Calculated properties

* CsTl(SO$_4$)$_2$ (R-3): HSE06 hybrid DFT calculated bandgap 4.32 eV
* Y$_4$SnCBi (Cmcm, #63): r2SCAN meta-GGA first-neighbor distance r(Y–C) 2.41 Å, first-neighbor distance r(Y–Sn) 3.17 Å, first-neighbor distance r(Y–Bi) 3.19 Å
* GaAgMg (I4mm, #107): r2SCAN meta-GGA unscreened Drude ħω_p 7.18 eV, lowest unscreened intraband plasma energy over electric-field directions 3.31 eV, lowest-energy plasmon 11.06 eV, −Re(ε)/Im(ε) at a wavelength of 633 nm 0.36, absorptance averaged over the solar spectrum in the opaque limit 26 %, fraction of daylight transmitted by a 10-nm-thick film 16 %
* NiBr$_2$F$_8$ (P$\bar{1}$, #2): r2SCAN+rVV10 Br quadrupolar coupling constant C$_Q$ (absolute value) 1183 MHz, highest-frequency Br NQR line 592 MHz
* Au$_3$Nb$_2$ (I4/mmm, #139): r2SCAN meta-GGA unscreened plasma frequency 6.27 eV, rms Fermi velocity ⟨v_F²⟩^(1/2) 6.32 ×10⁵ m/s, product of resistivity and mean free path 8.43 ×10⁻¹⁶ Ω m², min. plasma freq. 4.50 eV, largest intraband plasma frequency 6.98 eV, figure of merit ρλ along the optimal transport axis 6.77 ×10⁻¹⁶ Ω m²
* Mo$_5$W$_6$Ta (Immm, #71): r2SCAN meta-GGA Im ε$_{inter}$ at ħω = 0.5 eV 53, Im ε$_{inter}$ at ħω = 0.75 eV 32, Im ε$_{inter}$ at ħω = 1 eV 27, Im ε$_{inter}$ at ħω = 1.25 eV 26, Im ε$_{inter}$ at ħω = 1.5 eV 29, Im ε$_{inter}$ at ħω = 2 eV 25
* ScIrGa5 (P4/mmm): r2SCAN meta-GGA lightness in the CIE L*a*b* color space 79, CIE a* -2, CIELAB b* 4, CIELAB chroma C* 4
* In$_2$PtCa$_8$ (C2/m, #12): r2SCAN meta-GGA shear modulus μ 15.8 GPa, Young's modulus E 40.2 GPa, ν 0.27, density 3.57 g/cm3, bulk modulus −V(∂P/∂V) 29.0 GPa, universal elastic anisotropy index 0.67
* Ba2OSe (I-42d): r2SCAN+rVV10 VB1–VB2 splitting 0.00 eV
* Cs2(H3PO4)(SeO4) (P21/c): HSE06 hybrid DFT calculated direct band gap 6.51 eV, calculated E$_{gap}$ with SO coupling 6.50 eV
* Au2S (Pn-3m): r2SCAN with spin–orbit coupling valence-band Δ$_{SO}$ 0.42 eV, VB spin splitting 0.00 meV, linear-in-k valence-band spin-splitting parameter 0.00 eV Å, conduction band spin-splitting energy 0.00 meV, conduction-band spin-splitting coefficient α 0.00 eV Å
* ZnIr$_2$Mo (P4/mmm, #123): r2SCAN meta-GGA shear modulus μ 137 GPa, Young's modulus E 350 GPa, ν 0.28, density 15.9 g/cm3, bulk modulus −V(∂P/∂V) 264 GPa, universal elastic anisotropy index 0.54
* Ga$_2$Pt$_9$Hf (P4/mmm, #123): r2SCAN meta-GGA Im ε$_{inter}$ at ħω = 3 eV 20, Im ε$_{inter}$ at ħω = 5 eV 10
* NiZr$_2$N (Cmcm, #63): r2SCAN meta-GGA average volume per atom 14.4 Å^3/atom
* NbZr$_3$Hf (P$\bar{1}$, #2): r2SCAN meta-GGA DOS at the Fermi level 1.17 per eV per atom
* HfTl$_4$Te$_4$ (R$\bar{3}$, #148): r2SCAN+rVV10 shear modulus μ 11.3 GPa, Young's modulus E 29.8 GPa, ν 0.32, density 8.53 g/cm3, bulk modulus −V(∂P/∂V) 27.5 GPa, universal elastic anisotropy index 1.0